ZnSiO3 (zinc metasilicate) [R32, no. 155] (+3% axial strain in the [11-20] direction) was studied in DFT (PBE), where its average electron effective mass equals 0.31 m_0.

K3InCl6 [Fm-3m] (at 1.5 GPa) was studied in DFT (PBEsol), where its average electron effective mass equals 0.46 m_0.

A freestanding sheet of CdH2O2 was studied in PBEsol+D3(BJ), where its average electron effective mass equals 0.40 m_0.

Within DFT (r2SCAN), Mg2ZnO3 [P-3m1] (+2% biaxial strain in the (0001) plane) is found to have an average electron effective mass of 0.37 m_0.

CdMnS2 [Cm, no. 8] (-1.2% axial strain in the [100] direction) was studied in DFT (PBE), where its average electron effective mass equals 0.24 m_0.

Ge3N4 [I-43d] (+1.5% biaxial strain in the (111) plane, other dimensions held) was studied in DFT (PBE), where its average electron effective mass equals 0.20 m_0.

Within DFT (PBE), Na2TaNbO6 [R3, no. 146] (-1.5% (0001) biaxial strain) (remark: doubtful: the k-points may have missed a band edge, or a crossing of bands) is found to have an average electron effective mass of 2.64 m_0.

Within WC, pyrite-type magnesium ditelluride is found to have an average electron effective mass of 0.41 m_0.

Within DFT (PBE), SiCO4 [C222_1, no. 20] (under 5 GPa pressure) is found to have an average electron effective mass of 0.57 m_0.

Within WC, cubic perovskite strontium hafnium oxide (under 2 GPa pressure) is found to have an average electron effective mass of 0.47 m_0.

Within DFT (PBE), Pb2SnTiO6 [P4/mmm, no. 123] (remark: doubtful) is found to have an average electron effective mass of 0.72 m_0.

Within DFT (r2SCAN), rock-salt rubidium bromide [Fm-3m, no. 225] (+3% (110) biaxial strain) is found to have an average electron effective mass of 0.39 m_0.

Within WC, PbAl2HfO6 [P4/mmm, no. 123] is found to have an average electron effective mass of 0.48 m_0.

Within DFT (PBE), ZrTi3O8 [C222] is found to have an average electron effective mass of 0.64 m_0.

Within DFT (LDA), InGa3P3As [Cm, no. 8] (biaxially strained by -3% in the (001) plane, cell otherwise fixed) is found to have an average electron effective mass of 0.12 m_0.

Within DFT (PBE), SiO2 (silicon(IV) oxide) [C2/c, no. 15] (-3% axial strain in the [001] direction) is found to have an average electron effective mass of 0.54 m_0. In the lab, SiO2 (amorphous) shows an electron mass of 0.5 m_e (film, tunnelling effective mass, thermally grown thin oxide, Fowler-Nordheim tunnelling).